{"compound": "Na1 P1 Zn1", "space_group": "Pnma", "method": "r²SCAN", "heavier-carrier mean m* [m_0]": 0.77}
{"compound": "As1 O8 P1 Sb2", "space_group": "Pm", "method": "r²SCAN", "heavier-carrier mean m* [m_0]": 0.96, "average effective mass m* of the heavier charge carrier relative to that of the lighter one": 1.01}